Calculated properties

With r2SCAN+rVV10, we obtain for AsIn2P (I-42d, tetragonal) a F_vib(50 K) of 32 meV per atom, a F_vib(100 K) of 27 meV per atom, a F_vib(200 K) of 6 meV per atom, a F_vib(298 K) of -25 meV per atom, a F_vib(600 K) of -164 meV per atom and a F_vib(1000 K) of -406 meV per atom.

Calculations on holes in Ga4AlSb5 (R3m) with r2SCAN + SOC (remark: The undoped crystal's own electrons and holes change the coefficient by 10 μV/K or more up to 10¹⁸ per cm³ at 600 K and up to 10¹⁹ at 900 K, and the second set's often at heavier doping and lower temperature too. Those values, of which some even have their sign reversed, hang on the gap, and on giving electrons and holes the same relaxation time. r2SCAN usually makes a gap too narrow. HSE06 gives these bands a gap of 0.76 eV) yield a peak τ-scaled power factor σS²/τ at 600 K under the constraint abs(S) ≥ 100 μV K⁻¹ of 10 ×10¹⁰ W/(m K² s) and a peak τ-scaled power factor σS²/τ at 900 K under the constraint abs(S) ≥ 100 μV K⁻¹ of 22 ×10¹⁰ W/(m K² s).

With r²SCAN, we obtain for calcium tellurite (P21, monoclinic) a static dielectric constant of 9. Measurements on CaTeO3 (phase not stated) find a static permittivity of 17.4 (ceramic, at 10 GHz).

With r²SCAN, we obtain for GeNiS (Pca21, orthorhombic) a max. longitudinal piezo coefficient e of 0.16 C/m2, a max. longitudinal piezo coefficient d of 0.8 pC/N, a maximum shear piezoelectric coefficient d of 2.4 pC/N, a magnitude of dh of 1.1 pC/N, an effective g33 along the optimum direction of 3.1 mV m/N and a largest electromechanical coupling k_t² of 0.0 %.

With HSE06 + SOC, we obtain for holes in the valence band of Ag3Ga2InSe6 (I-4, tetragonal) a maximum PF/τ at room temperature of 4.8 ×10¹⁰ W/(m K² s), a maximum PF/τ at 600 K of 14 ×10¹⁰ W/(m K² s) and a maximum PF/τ at 900 K of 21 ×10¹⁰ W/(m K² s).

Calculations on beryllium telluride (F-43m, cubic) with r²SCAN yield a Frohlich mass (hole) of 0.47 m₀ and an electron effective mass in the Fröhlich model of 0.43 m₀.

With r²SCAN, we obtain for AlAs8Ga7 (F-43m, cubic) a temperature derivative of the valence band maximum energy at room temperature without thermal expansion of 0.15 meV/K, a fixed-lattice zero-point renormalisation of the valence band edge of 23 meV and an electron–phonon renormalisation of the valence band maximum at room temperature with fixed lattice parameters of 56 meV.

With r²SCAN, we obtain for double perovskite DyNbO6Sr2 an average on-site IFC (Sr) of 107 N/m, an average on-site IFC (Dy) of 261 N/m, an average on-site IFC (Nb) of 433 N/m and an average on-site IFC (O) of 168 N/m.

Calculations on holes in the valence band of double perovskite barium indium niobate with HSE06 + SOC yield a S (600 K, doping 1e+18 cm⁻³) of 828 uV/K, a S (600 K, doping 1e+19 cm⁻³) of 630 uV/K, a S (600 K, doping 1e+20 cm⁻³) of 432 uV/K and a S (600 K, doping 1e+21 cm⁻³) of 238 uV/K.

Calculations on YVF7 (P21/c) with r2SCAN+U yield an average on-site IFC (Y) of 252 N/m, an average on-site IFC (V) of 551 N/m and an average on-site IFC (F) of 132 N/m.

With r2SCAN and r2SCAN+rVV10, we obtain for defect chalcopyrite mercury gallium selenide a static dielectric constant of 12.

With r2SCAN+rVV10, we obtain for BiSiTe3 (P-31m, trigonal) a pressure coefficient of the highest-frequency mode of 3.5 cm-1/GPa, a mode Grüneisen parameter of the highest-frequency phonon of 0.14, a lowest mode gamma of vibrations at 50 cm-1 or higher of -0.2 and an elastic bulk modulus of 21 GPa.

With HSE06 + SOC, we obtain for negative charge carriers (e⁻) in Be2STe (I-42d, tetragonal) a S (900 K, doping 1e+18 cm⁻³) of -608 uV/K, a S (900 K, doping 1e+19 cm⁻³) of -411 uV/K, a S (900 K, doping 1e+20 cm⁻³) of -221 uV/K and a S (900 K, doping 1e+21 cm⁻³) of -75 uV/K.

Calculations on As3PRu2 (Pm, monoclinic) with r²SCAN yield a position of the strongest Raman peak of 210 cm-1, a percentage of the total Raman spectral area in the strongest line of 23, a Raman efficiency dS/dΩ of the most intense line of 2500 ×10⁻⁹ per cm per sr, a Raman scattering efficiency integrated over the whole spectrum of 11000 ×10⁻⁹ per cm per sr and an orientationally averaged clamped-ion permittivity of 19.30.

With r²SCAN, we obtain for O5SiSnSr (C2/c, monoclinic) (calculated at 600 K) a frequency below which phonons contribute 50% of κL in 100 nm grains of 107 cm-1 and a frequency below which phonons contribute 90% of κL in 100 nm grains of 453 cm-1.

Calculations on holes in the valence band of CrMg2N4Sr (Pmn21, orthorhombic) with r2SCAN + SOC yield a S (900 K, doping 1e+18 cm⁻³) of 810 uV/K, a S (900 K, doping 1e+19 cm⁻³) of 611 uV/K, a S (900 K, doping 1e+20 cm⁻³) of 414 uV/K and a S (900 K, doping 1e+21 cm⁻³) of 224 uV/K.

Calculations on lanthanum beryllate (C2/c, monoclinic) (calculated at 300 K) with r²SCAN yield an a-axis lattice thermal conductivity of a single 100 nm grain of 2.6 W/m·K, a single-grain lattice thermal conductivity κl (b axis, 100 nm grain) of 2.2 W/m·K and an intragranular κ_lat along the c axis (grain size 100 nm) of 2.6 W/m·K.

With r²SCAN, we obtain for AsCa2O12W2Y (I41/a, tetragonal) a frequency of the strongest IR mode of 730 cm-1, an IR intensity of the most intense mode of 3552 km/mol, a combined IR intensity of all vibrational modes of 13276 km/mol and a maximum polar LO phonon wavenumber of 938 cm-1.

Calculations on RbY(SeO3)Cl2 (P-1) with r²SCAN (remark: without LO-TO splitting) yield a highest optical phonon frequency at Γ of 862 cm-1.

Calculations on Ni3Mo2O8(TeO3) (C2/m) (at 600 K) with r2SCAN+U yield a lattice thermal conductivity of 2.5 W/m·K, a lattice thermal conductivity without isotope scattering of 2.5 W/m·K, a lattice thermal conductivity including grain-boundary scattering (100 nm grains) of 2.1 W/m·K, a lattice component of thermal diffusivity of 0.80 mm²/s, a constant-volume heat capacity of 3.13 MJ/(m³ K) and a heat-capacity-weighted anharmonic linewidth (% of frequency) of 3.8.

With r2SCAN + SOC, we obtain for negative charge carriers (e⁻) in cesium iodate (R3m, rhombohedral) a S (600 K, doping 1e+18 cm⁻³) of -539 uV/K, a S (600 K, doping 1e+19 cm⁻³) of -342 uV/K, a S (600 K, doping 1e+20 cm⁻³) of -160 uV/K and a S (600 K, doping 1e+21 cm⁻³) of -66 uV/K.

Calculations on negative charge carriers (e⁻) in hexahydroborite (Ca[B(OH)4]2·2H2O) with r2SCAN + SOC yield a S (900 K, doping 1e+18 cm⁻³) of -560 uV/K, a S (900 K, doping 1e+19 cm⁻³) of -363 uV/K and a S (900 K, doping 1e+20 cm⁻³) of -177 uV/K.

Calculations on negative charge carriers (e⁻) in MoS4Se4W3 (P3m1, trigonal) with r2SCAN + SOC (remark: The undoped crystal's own electrons and holes change the coefficient by 10 μV/K or more up to 10¹⁸ per cm³ at 900 K, and the second set's often at heavier doping and lower temperature too. Those values hang on the gap, and on giving electrons and holes the same relaxation time. r2SCAN usually makes a gap too narrow. HSE06 gives these bands a gap of 0.96 eV) yield a S (300 K, doping 1e+18 cm⁻³) of -503 uV/K, a S (300 K, doping 1e+19 cm⁻³) of -306 uV/K, a S (300 K, doping 1e+20 cm⁻³) of -115 uV/K and a S (300 K, doping 1e+21 cm⁻³) of -42 uV/K.

With r²SCAN, we obtain for Ba3Ge6N4O9 (P3, trigonal) (remark: without LO-TO splitting) a highest optical phonon frequency at Γ of 874 cm-1.

Calculations on negative charge carriers (e⁻) in Ca6FGe2N (Fm-3m, cubic) with HSE06 + SOC yield a maximum PF/τ at room temperature of 4.9 ×10¹⁰ W/(m K² s), a maximum PF/τ at 600 K of 13 ×10¹⁰ W/(m K² s) and a maximum PF/τ at 900 K of 24 ×10¹⁰ W/(m K² s).

With r2SCAN+rVV10, we obtain for GaInS2Se (Cmc21, orthorhombic) (calculated at 600 K) a median phonon group velocity (heat-carrying modes, κ_max direction) of 1.7 km s⁻¹ and a median τph (heat carriers, highest-κ direction) of 11 ps.

Calculations on gadolinium disulfide (P21/c, monoclinic) (calculated at 600 K) with r²SCAN yield a lattice thermal conductivity of 1.5 W/m·K, a lattice thermal conductivity without isotope scattering of 1.5 W/m·K, a lattice thermal conductivity including grain-boundary scattering (100 nm grains) of 1.2 W/m·K, a lattice component of thermal diffusivity of 0.75 mm²/s, a constant-volume heat capacity of 1.95 MJ/(m³ K) and a heat-capacity-weighted anharmonic linewidth (% of frequency) of 4.4.

With r²SCAN, we obtain for N2O3Ti3 (Cm, monoclinic) a pressure coefficient of the highest-frequency mode of 4.4 cm-1/GPa, a mode Grüneisen parameter of the highest-frequency phonon of 1.15, a lowest mode gamma of vibrations at 50 cm-1 or higher of -1.5 and an elastic bulk modulus of 203 GPa.

Calculations on holes in the valence band of NaCl-type holmium bismuthide with r2SCAN + SOC (remark: The undoped crystal's own electrons and holes change the coefficient by 10 μV/K or more up to 10²¹ per cm³ at 300 K, up to 10²¹ at 600 K and up to 10²¹ at 900 K, and the second set's often at heavier doping and lower temperature too. Those values, of which some even have their sign reversed, hang on the overlap, and on giving electrons and holes the same relaxation time. r2SCAN can close a real gap. In the DFT code and without spin-orbit coupling, HSE06 gives these bands no gap) yield a S (900 K, doping 1e+18 cm⁻³) of -17 uV/K, a S (900 K, doping 1e+19 cm⁻³) of -17 uV/K, a S (900 K, doping 1e+20 cm⁻³) of -16 uV/K and a S (900 K, doping 1e+21 cm⁻³) of 1 uV/K.

Calculations on Au2Ba (P6/mmm, hexagonal) with PBEsol + SOC yield an energy of the highest-frequency phonon mode of 16 meV.

Calculations on tin(IV) fluoride (I41/a, tetragonal) (calculated at 300 K) with r²SCAN yield a median MFP of heat-carrying phonons of 23 nm, a median group velocity vg of the heat carriers of 2.3 km s⁻¹ and a median heat-carrier lifetime of 8.7 ps.

With r²SCAN, we obtain for Pt2CuIn (P4/mmm) an average on-site IFC (Pt) of 142 N/m, an average on-site IFC (Cu) of 78 N/m and an average on-site IFC (In) of 159 N/m.